Simulation summary

Within PET-OMAD-S (machine-learned potential), orthorhombic CoFeMn2Ba2P4 (space group C222) (P = 9 GPa) is found to have a volume of 16.0 Å^3/atom.

monoclinic Al2Sr3As3P (space group C2) (under uniaxial strain of -2.4% in the [100] direction) was studied in DFT (PBEsol), where its volume equals 25.5 Å^3/atom.

rhombohedral Zr3S2Se4 (space group R3) (under uniaxial strain of +2% in the [0001] direction) was studied in r2SCAN+D3(BJ), where its volume equals 25.1 Å^3/atom.

Within r2SCAN+D3(BJ)-ATM+SOC, tetragonal Al2Ga2InP5 (space group I-4m2) is found to have a harmonic mean of the directional hole effective masses of 0.324 m₀.

Within DFT (PBEsol), In2GaAl3N6 (space group P31m) is found to have a volume of 12.2 Å^3/atom.

Within SevenNet-0 (machine-learned potential), tetragonal BiTeO (space group I4/mmm) (remark: doubtful: it relaxed to a cell whose proportions differ from the given one's by over 8%) is found to have a ΔHf of -0.78 eV/atom.

Within r2SCAN meta-GGA, tetragonal Ir2TaMg (space group P4/mmm) is found to have a ΔHf of -0.61 eV/atom.

Within r2SCAN meta-GGA, orthorhombic Pb2GeSn (space group Pmm2) is found to have a density of states within about 0.2 eV of the Fermi energy of 0.226 states/eV per atom.